{"compound": "TaVB3", "space_group": "Cmcm", "method": "TM", "remark": "doubtful: it includes the strain energy of another functional's geometry", "formation energy [eV atom⁻¹]": -0.9}